compound & space group & system & theory & remark & result \\
\hline
Al$_2$CuCoRu$_2$Ti$_2$ & I$\bar{4}$ & - & SOGGA & - & density of states within about 0.4 eV of the Fermi level 0.459 states/eV per atom; energy relative to the P-4m2 order with 100% unlike pairs -18.82 meV/atom \\
Ge$_4$Si$_5$C$_3$ & P3m1 & +0.8% isotropic strain within the (0001) plane & LDA & - & density of states within about 0.4 eV of the Fermi level 0.123 states/eV per atom \\
Re$_2$Ta$_2$STe$_7$ & P3m1 & fixed V$_2$Re$_2$STe$_7$ cell & PBEsol & - & density of states within about 0.4 eV of the Fermi level 0.756 states/eV per atom; spin polarisation near the Fermi level 5.13 %; largest spin moment on one atom 0.334 μB \\
Ge$_5$Si$_7$C$_4$ & Pm & uniaxially strained by +1% along [001] & r2SCAN & - & density of states within about 0.4 eV of the Fermi level 0.066 states/eV per atom; energy relative to the unstrained cell 0.999 meV/atom; uniaxial stress, positive in tension 1.927 GPa \\
V$_2$SSe$_3$ & Pmn2$_1$ & +3% (001) biaxial strain, out-of-plane dimension fixed & rev-vdW-DF2 & doubtful: the average over energy may be far from the value at the Fermi level itself, and can even change the other way & density of states within about 0.4 eV of the Fermi level 0.696 states/eV per atom \\
Sn$_3$CuO$_4$ & P4mm & +2% isotropic strain within the (001) plane & rev-vdW-DF2 & - & density of states within about 0.4 eV of the Fermi level 0.278 states/eV per atom; energy relative to the unstrained cell 6.834 meV/atom; mean in-plane stress, positive in tension 3.338 GPa \\
InAu$_2$Fe & Pmmm & uniaxially strained by +3% along [100] & r2SCAN & - & density of states within about 0.4 eV of the Fermi level 0.523 states/eV per atom; largest spin moment on one atom 3.105 μB; energy relative to the unstrained cell 2.698 meV/atom; uniaxial stress, positive in tension 2.053 GPa \\
InTa$_2$Se$_2$S$_2$ & Imm2 & - & r2SCAN & - & density of states within about 0.4 eV of the Fermi level 0.409 states/eV per atom \\
ZnAu$_2$MgBa & F222 & I$\bar{4}$m2 configuration & PBEsol & - & density of states within about 0.4 eV of the Fermi level 0.468 states/eV per atom \\
In$_5$BP$_6$ & C2/m & under 20 GPa pressure & MS0 & - & density of states within about 0.4 eV of the Fermi level 0.300 states/eV per atom \\
Rh$_{12}$NbHf$_3$ & Im$\bar{3}$m & under 8 GPa pressure & r2SCAN & - & density of states within about 0.4 eV of the Fermi level 0.727 states/eV per atom \\
PtNiTa & C2/m & under 4.5 GPa pressure & BLYP & doubtful: the average over energy may be far from the value at the Fermi level itself, and can even change the other way & density of states within about 0.4 eV of the Fermi level 0.497 states/eV per atom \\
GaNb$_4$S$_8$ & F$\bar{4}$3m & under 8 GPa pressure & HSE06 & - & density of states within about 0.4 eV of the Fermi level 0.377 states/eV per atom \\
Ba3Cr2O8 & R-3m & +2.25% biaxial strain in the (10-10) plane & AM05 & - & density of states within about 0.4 eV of the Fermi level 0.406 states/eV per atom; spin polarisation near the Fermi level 95.22 %; largest spin moment on one atom 0.860 μB \\
NbZrHf$_2$S$_8$ & P3m1 & under 8 GPa pressure & optB88-vdW & - & density of states within about 0.4 eV of the Fermi level 0.243 states/eV per atom \\
AmP & R-3m & - & LDA & not the ground state & density of states within about 0.4 eV of the Fermi level 2.128 states/eV per atom; largest spin moment on one atom 5.897 μB \\
PdCoSrO$_6$ & P$\bar{3}$1m & uniaxially strained by +1% along [0001] & PBEsol & doubtful: a missing or small moment may come from starting with too little spin, or none & density of states within about 0.4 eV of the Fermi level 0.689 states/eV per atom; spin polarisation near the Fermi level -19.39 % \\
Sn$_8$PtPd$_5$ & P2/m & +2.4% shear deformation between [001] and [010] & optB88-vdW & - & density of states within about 0.4 eV of the Fermi level 0.368 states/eV per atom \\
Co$_8$Fe$_2$WNb & P$\bar{4}$m2 & - & r2SCAN & - & density of states within about 0.4 eV of the Fermi level 1.041 states/eV per atom; spin polarisation near the Fermi level -50.52 %; largest spin moment on one atom 2.902 μB \\
PbCo$_5$ & Cmmm & nonmagnetic calculation & mBEEF & - & density of states within about 0.4 eV of the Fermi level 1.685 states/eV per atom \\
MoS$_2$ & Pa$\bar{3}$ & under 2 GPa pressure & rev-vdW-DF2 & - & density of states within about 0.4 eV of the Fermi level 0.777 states/eV per atom; largest spin moment on one atom 1.134 μB; enthalpy relative to the octahedral (1T) structure 303.1 meV/atom \\
RuW$_4$MoTa$_6$ & Imm2 & - & BEEF-vdW & - & density of states within about 0.4 eV of the Fermi level 0.589 states/eV per atom \\
URuGa$_5$ & P4/mmm & - & SOGGA & - & density of states within about 0.4 eV of the Fermi level 0.830 states/eV per atom; largest spin moment on one atom 1.701 μB \\
Zr$_3$Sb & I$\bar{4}$ & - & BEEF-vdW & - & density of states within about 0.4 eV of the Fermi level 0.904 states/eV per atom \\